{"formula": "wz-GaN with a cation-site Gd concentration of 16.7%", "case": "(0001) film at +1% biaxial strain, one quasi-random Ga40Gd8N48 cell, single domain", "xc": "r2SCAN+rVV10", "remark": "this method missed its lab check", "piezoelectric charge constant d33,f of a clamped film, perpendicular to the film plane [pm/V]": 5.10}
{"formula": "wz-AlN with a cation-site Y concentration of 16.7%", "case": "(0001) film at +3% biaxial strain, one quasi-random Al40Y8N48 cell, lowest unconstrained path found for polarization reversal in 48 formula units", "xc": "DFT-PBEsol", "remark": "not checked against measurements", "polarization reversal barrier [meV per formula unit]": 52.6}
{"formula": "NiSi", "sg": "Pnma", "case": "stoichiometric crystal", "xc": "RPBE + transition-state theory with r2SCAN vibrations", "remark": "the same calculation in r2SCAN missed its lab check on diffusion in compounds; a lower path may exist", "diffusion activation energy Q of Ni along [010] for net transport, not tracer diffusion, at 300 °C [eV]": 3.01, "log10 D_Ni (cm²/s) at 100 °C, ∥ b, net transport, not tracer": -40.2, "log10 D_Ni (cm²/s) at 300 °C, ∥ b, net transport, not tracer": -26.1, "log10 D_Ni (cm²/s) at 400 °C, ∥ b, net transport, not tracer": -22.1}
{"formula": "bare Pt(111)", "case": "ordered monolayer of the thiol C6H6S (R-SH → RS* + ½ H2, R = phenyl), 3.75 molecules per nm², 1 per cell", "xc": "rev-vdW-DF2", "remark": "this kind of calculation missed its lab check; such tilts were far too large", "polar angle of the tail axis measured from the substrate normal [deg]": 40}
{"formula": "Si36O75H6 model of amorphous SiO2 with a 1:6 OH-to-Si ratio", "case": "one Xe atom, at one cell's bottleneck, centred 1.1 Å from the nearest atom of the undisturbed glass, closest contact Xe to H 2.69 Å, at the transition state", "xc": "r2SCAN+rVV10", "remark": "the glass is a bond-switching model", "Bader charge on Xe [e]": 0.06, "maximum host-atom displacement [Å]": 3.22, "distortion energy of the glass matrix [eV]": 1.07}
{"formula": "*Ru(CO)4 → *Ru(CO)3 + *CO on the Al-terminated (100) facet of RuAl", "xc": "RPBE//rev-vdW-DF2", "remark": "it probably has a faster way to split", "activation energy (Ea) relative to the adsorbed reactant state [eV]": 0.03, "TS energy vs. gas-phase reactant [eV]": -1.94}
{"formula": "bare W(110) slab", "case": "reaction Ru(tmm)(CO)3 → Ru(tmm)(CO)2* + CO* (Ru(tmm)(CO)3 = tricarbonyl(trimethylenemethane)ruthenium) at a full inhibitor layer of 3-hexyne (bound by hexyne → C6H9* + ½ H2; 3.4 per nm²), 1.48 nm² cell", "xc": "optB88-vdW//r2SCAN+rVV10", "remark": "not checked against measurements; a higher saddle may lie on the way", "energy of the transition state with respect to the separated reactants [eV]": 2.21, "transition-state energy relative to the adsorbed state [eV]": 2.81, "ETS(inhibited) − ETS(uninhibited), each at its best site [eV]": 6.76}
{"formula": "gaseous RhCp(cod)", "case": "name: (1,5-cyclooctadiene)(cyclopentadienyl)rhodium", "xc": "B2GP-PLYP-D3(BJ)//ωB97X-D3(BJ)", "remark": "not checked against measurements; the ion is at best metastable", "adiabatic electron affinity [eV]": -0.37, "VDE of the anion [eV]": 0.22}
{"formula": "B2 NiAl", "case": "lithium substituting for nickel (LiNi)", "xc": "DFT-PBEsol", "remark": "not checked against measurements", "Ω_rel [Å^3]": 2.5, "strain derivative of the formation energy under tensile biaxial strain in the (001) plane [meV/%]": -19, "dE_f/dε (uniaxial stress ∥ [100], tensile ε > 0) [meV/%]": -6}
{"formula": "amorphous InGaZnO4", "case": "O atom (bonded to 1 In and 3 Ga; 2.88 Å from the defect) at interstitial H (charge +1; as a hydroxyl; nearest metals In at 2.5 Å, In at 2.7 Å, Ga at 2.7 Å, Ga at 2.9 Å and In at 3.1 Å)", "xc": "LAK on r2SCAN geometries", "remark": "such values missed their lab check; a learned potential made the glass", "¹⁷O QCC (C_Q) [MHz]": -2.28}
{"formula": "CH3C(C)C(CC)CHCHCC_ads on ruthenium (0001)", "xc": "rev-vdW-DF2", "remark": "this method missed its lab check", "formation energy w.r.t. CH4(g) + H2(g) [eV]": 10.33}
{"formula": "the second transition state in the aqueous cleavage of the Si-Si bond of SiH2(SiH3)-SiH3 (a cluster model of silicon) by HF2⁻ with NH4⁺", "case": "3 further explicit waters, etchant at 1 mol/L, its parts already together, associative path; at this point: Si-Si breaks and H transfer", "xc": "B3LYP-D4/C-PCM", "Si–Si(leaving group) distance [Å]": 2.630, "magnitude of the imaginary frequency ν‡ [cm^-1]": 139}
{"formula": "the reaction SiCl3* → SiCl2* + Cl* on Si-terminated C54-TiSi2(111)", "xc": "harmonic transition-state theory on rev-vdW-DF2", "remark": "this method missed its lab check on barriers", "log10(kf/s⁻¹) at 200 °C": 10.7, "log10(kf/s⁻¹) at 300 °C": 11.1, "log10(kf/s⁻¹) at 400 °C": 11.3, "log10 of the reverse reaction rate per site in s⁻¹ at unit coverages and 300 °C": 11.4}
{"formula": "amorphous In-Ga-Zn oxide (In:Ga:Zn = 2:2:1)", "case": "O atom (neighbours In at 2.09 Å (which has 5 O), In at 2.10 Å (6 O), In at 2.10 Å (3 O); 3.03 Å from the defect) at interstitial H (charge -1; as H on metal; nearest metals In at 1.7 Å, In at 3.1 Å, In at 3.2 Å, Ga at 3.4 Å and Ga at 3.5 Å)", "xc": "LAK ΔSCF on r2SCAN geometries", "remark": "not checked against measurements; a learned potential made the glass; usually not the lowest form at this charge; includes a lasting rearrangement of the glass; without the cell's charged background, about 0.2 eV higher per unit of positive charge", "O 1s core-level shift (CLS) from the mean O binding energy in the pristine film [eV]": -1.00}
{"formula": "gas-phase DI process e⁻ + Ga(OSiH3) → Ga + SiH3O⁺ + 2e⁻ accompanied by isomerization of the fragment ion", "xc": "B2GP-PLYP-D3(BJ)//ωB97X-D3(BJ)", "remark": "not checked against measurements", "reaction threshold energy from thermochemistry at 0 K [eV]": 11.26}
{"formula": "the gas-phase dissociative ionization e⁻ + C5Me5H → C9H13⁺ (SMILES CC1=C(C)C(C)=C(C)[CH]1) + CH3 + 2 e⁻", "case": "parent molecule: pentamethylcyclopentadiene", "xc": "PBE0-D3(BJ)//ωB97X-D3(BJ)", "remark": "a ground state's spin is unsure", "reaction threshold energy from thermochemistry at 0 K [eV]": 9.77}